First-principles data

chalcopyrite-type BeP2Si, light: lamp, lifetime: 1, gap: HSE06, bands: semilocal
functional: a photovoltaic cell's simulation (drift-diffusion, with HSE06's gap and AMSET on r2SCAN's bands)
cell efficiency under the lamp: 0.325 %
open-circuit voltage under the lamp: 0.60 V
short-circuit current per watt under the lamp: 8 mA/W
fill factor under the lamp: 72 %

Cd2OS (Pna21), light: lamp, lifetime: 1, gap: HSE06, bands: semilocal
functional: a photovoltaic cell's simulation (drift-diffusion, with HSE06's gap and AMSET on r2SCAN+U's bands)
cell efficiency under the lamp: 26.551 %
open-circuit voltage under the lamp: 0.74 V
short-circuit current per watt under the lamp: 470 mA/W
fill factor under the lamp: 76 %

As4Ba3Si2 (C2/c)
functional: a photovoltaic cell's simulation (drift-diffusion, with HSE06's gap and AMSET on r2SCAN's bands)
cell efficiency under the lamp: 13.02 %
fill factor under the lamp: 67 %
short-circuit current per watt under the lamp: 457 mA/W
open-circuit voltage under the lamp: 0.43 V

Be2Ge2As3P (C2)
functional: a photovoltaic cell's simulation (drift-diffusion, with HSE06's gap and AMSET on r2SCAN's bands)
cell efficiency under the lamp: 2.01 %
fill factor under the lamp: 52 %
short-circuit current per watt under the lamp: 181 mA/W
open-circuit voltage under the lamp: 0.21 V

As2F2GaLiSr2 (P-4m2)
functional: a photovoltaic cell's simulation (drift-diffusion, with HSE06's gap and AMSET on r2SCAN's bands)
cell efficiency under the lamp: 22.14 %
fill factor under the lamp: 74 %
short-circuit current per watt under the lamp: 466 mA/W
open-circuit voltage under the lamp: 0.64 V

CdCuGaS3 (Cm)
functional: a photovoltaic cell's simulation (drift-diffusion, with HSE06's gap and AMSET on r2SCAN's bands)
cell efficiency under the lamp: 17.3 %
fill factor under the lamp: 72 %
short-circuit current per watt under the lamp: 434 mA/W
open-circuit voltage under the lamp: 0.55 V

Cu2GaInS4 (I-42m)
functional: a photovoltaic cell's simulation (drift-diffusion, with HSE06's gap and AMSET on r2SCAN's bands)
cell efficiency under the lamp: 19.9 %
fill factor under the lamp: 73 %
short-circuit current per watt under the lamp: 469 mA/W
open-circuit voltage under the lamp: 0.58 V

SSc2Se2 (Fddd), light: lamp, lifetime: 1, gap: HSE06, bands: semilocal
functional: a photovoltaic cell's simulation (drift-diffusion, with HSE06's gap and AMSET on r2SCAN's bands)
cell efficiency under the lamp: 2.65 %
open-circuit voltage under the lamp: 0.41 V
short-circuit current per watt under the lamp: 99 mA/W
fill factor under the lamp: 65 %